Computed values

Crystal, Space group, Functional, Remark, Enthalpy of formation [eV atom⁻¹]
Hf5ZrN6, P-62m, PET-MAD-S 1.6 (machine-learned potential), -, -1.92
N5NbTi4, "Immm, no. 71", PBEsol, -, -1.82
Zr4Se5S3, P1, r2SCAN, -, -1.57
Sb2Sn2Te5, "Cm, no. 8", r2SCAN, doubtful: it includes the strain energy of another functional's geometry, -0.15
CaSnSr, "Pnma, no. 62", vdW-DF-C09, -, -0.81
BiGa2Sb, "I-42d, no. 122", PET-OMat-S+D3(BJ) (machine-learned potential), -, 0.01
Li3Ag5, P3m1, PW91, -, -0.09
CsF3Na, "Pm-3m, no. 221", PET-MAD-S 1.6 (machine-learned potential), -, -2.30